Simulation summary

Crystal & Symmetry & Case & lab value & Theory & Remark & Result \\
\hline
lithium silver gold sulfide Li$_4$AgAu$_3$S$_4$ & C2/m, #12 & - & - & HSE & - & enthalpy of formation -0.81 eV per atom \\
magnesium zinc beryllium selenide MgZnBe$_2$Se$_4$ & I-4, #82 & - & - & GGA-PBEsol & - & maximum zone-centre phonon frequency ω$_{max}$ of the modelled cell 515.8 cm-1; alloy formation enthalpy from the I-42d parent compounds MgBeSe$_2$ and ZnBeSe$_2$ 6.551 meV/atom; harmonic average of the effective mass of holes over crystal directions 0.369 m_0; Hill-averaged shear modulus G$_H$ 32.03 GPa; VRH Young's modulus 82.78 GPa; polycrystalline Poisson's ratio ν (Hill average) 0.292 \\
B3PAsSb & P3m1 & -2.25% biaxial strain in the (0001) plane & - & r2SCAN0 & - & calculated direct band gap 3.344 eV \\
VFe$_2$Rh intermetallic & I4/mmm, #139 & - & - & LDA & doubtful: it includes the strain energy of another functional's geometry & enthalpy of formation -0.16 eV per atom \\
CsCl-type PdCu & - & at p = 12 GPa & PdCu (CsCl type, Pm-3m) at ambient pressure: a = 2.99 Å & r²SCAN & - & cell parameter a 2.922 Å; volumetric mass density 11.32 g/cc; nearest-neighbor distance averaged over all atoms 2.530 Å; minimum distance from Cu to its nearest neighbors 2.530 Å; longest Cu bond length in the first coordination shell 2.530 Å; dilatation ΔV/V -5.765 % \\
vanadium tantalum carbide VTaC & R3m, #160 & - & - & HSE & - & calculated bandgap energy 0.00 eV \\
Pt$_3$CuAl$_2$ intermetallic & P3m1, #156 & (0001) plane strained biaxially by +1.2% & - & PET-MAD-S 1.6 (machine-learned potential) & - & volume per atom 14.9 A^3/atom \\
stannite Cu$_2$ZnSiTe$_4$ & - & uniaxial [110] strain of -1.5% & - & PET-OMAD-S (machine-learned potential) & - & wavenumber of the lowest-lying optical phonon at the Brillouin zone centre (negative if imaginary) 50.11 cm-1 \\
TeSe$_2$ & R-3m, #166 & uniaxial [1-100] strain of +1.5% & - & r2SCAN+D3(BJ) & without LO-TO splitting & top zone-centre optical mode 217 cm-1 \\
Y4SeS3Cl4 & Fmm2 & - & - & MACE-MPA-0+D3(BJ) (machine-learned potential) & - & volume per atom 26.7 A^3/atom \\
Y$_3$Sb$_2$Se & P-3m1, #164 & - & - & WC+SOC & - & calculated bandgap energy 0.00 eV \\
Nb$_3$Mo intermetallic & Fm-3m, #225 & - & - & HSE & - & DOS within ~0.2 eV of E$_F$ 0.936 states/eV per atom; avg. Fermi velocity v$_F$ 6.583 10⁵ m/s \\